Computed values

Compound, Symmetry, Case, Method, Remark, Result
atomic N adsorbed on Al-terminated θ-CuAl2(001), -, -, rev-vdW-DF2, -, minimum adsorbate–surface N–Al distance 1.84 angstrom
rutile TiO2, P42/mnm, Be on Ti's site, r²SCAN, -, "nearest-neighbour Be–O distance, charge state +2 1.59 angstrom; off-center distance of the Be dopant, charge state +2 0.85 angstrom; nearest-neighbour Be–O distance, charge state -2 1.55 angstrom; off-center distance of the Be dopant, charge state -2 1.07 angstrom"
otherwise H-covered Ge(001) with a (2×1) reconstruction, -, "reaction C2H4(g) → C2H4* (addition to dangling bonds; one C atom bonds to each site) at the two atoms of one dimer (bare Ge and bare Ge), 2.56 nm² simulation cell", r²SCAN+rVV10, -, "distance between C and Ge at the transition state, the shorter of two bonds the reaction forms 2.19 angstrom; TS bond distance C-Ge, longer of the two bonds formed in the reaction 2.88 angstrom; lower bound on the imaginary mode frequency at the first-order saddle point 159 1/cm"
Cr substitutional at the S site of freestanding single-layer 2H-MoS₂, -, -, rev-vdW-DF2, "a lower bound, as the guest's own compounds aren't counted; not checked against measurements", "E^f(q = 0) at the Mo-rich limit, Cr chemical potential set by bulk bcc Cr 2.91 eV; E^f(q = 0) at the S-rich limit, Cr chemical potential set by bulk bcc Cr 4.25 eV"
"B2H6 adsorbed on dried amorphous SiO2, with strained, exposed Si and 1.4 free OH per nm²", -, "coverage 0.69 per nm², intact", r²SCAN+rVV10, "one small patch, and a learned potential made the glass; the surface is metastable, as it has a lower form", E_def(surface) 0.01 eV; adsorbate distortion energy 0.00 eV; ΔE_int of the deformed adsorbate and slab -0.39 eV; nonlocal dispersion component of E_ads -0.20 eV
Mo(110) (clean surface), -, "C atom (bonded to 3 H and Hf, and to 3 Mo of the surface) of intact adsorbed HfCp2Me2, adsorption density 0.89 nm⁻²", PBEsol ΔSCF on r²SCAN+rVV10 geometries, "not checked against measurements; partly dissociated, with a bond stretched by over 18%; at best metastable, as a reacted form is lower", "core-level C 1s binding-energy shift (relative to C bonded to 3 H and Hf in gaseous HfCp2Me2, after adding the adsorbate-free surface's work function) 1.18 eV"
parallel bilayer of MoSi2N4 with its upper layer shifted 5/12 of the cell's long diagonal from AbBcBbA AbBcBbA stacking, -, "sites lettered from the bottom, anions in capitals, AbBcBbA BcCaCcB is at 1/3", r²SCAN+rVV10, not checked against measurements, energy relative to AbBcBbA BcCaCcB stacking 6.96 meV per unit cell; vertical separation between the closest atomic planes of neighboring layers 3.033 angstrom; electrostatic potential step Δφ across the slab (vacuum above minus below) 87.4 mV
clean (2×1)-reconstructed Si₀.₅Ge₀.₅(001), -, "reaction AsH3(g) → AsH2* + H* (dissociative adsorption) at the two atoms of one dimer (bare Si and bare Si), 2.46 nm² simulation cell", RPBE//r²SCAN+rVV10, r2SCAN+rVV10 missed its lab check on barriers; one random arrangement of the alloy, "activation energy from the adsorbed state 0.66 eV; saddle-point energy relative to the separated reactants 0.20 eV; E_a,rev 1.97 eV"